DFT results

tetragonal CeAu₂Ga₂ [I4/mmm]
functional: WC
total magnetic moment per atom: 0.16 Bohr magnetons per atom

monoclinic NbMoCo [P2/m]
functional: r2SCAN
near-Fermi-level density of states (DOS, window half-width ≈ 0.4 eV): 1.016 states/eV per atom

tetragonal GdAu₆Si₂ [P4/mmm]
functional: r2SCAN
electron spin polarization in an energy window around E_F: 0.79 %
largest local magnetic moment (spin contribution): 6.806 Bohr magnetons

rhombohedral ordered Sn₀.₅Ge₀.₅Te [R3̄m]
functional: r2SCAN
cell parameter a: 4.357 Å
lattice constant c: 42.89 Å
density ρ: 6.310 g/cm³
⟨d_NN⟩: 3.070 Å

Ti2TaMoCo12 [Fmm2]
functional: r2SCAN
remark: doubtful
near-Fermi-level density of states (DOS, window half-width ≈ 0.4 eV): 0.971 states/eV per atom
electron spin polarization in an energy window around E_F: -50.30 %
largest local magnetic moment (spin contribution): 1.391 Bohr magnetons

monoclinic Ba₂BiSbO₆
functional: PBEsol
remark: doubtful
average electron effective mass: 0.35 m_0

Ba4Hf3O10 [I4/mmm]
functional: PBEsol
computed lowest direct bandgap: 3.658 eV

monoclinic ZrWS₃Se [Pm]
functional: HSE06
remark: doubtful: it includes the strain energy of another functional's geometry
heat of formation: -0.95 eV/atom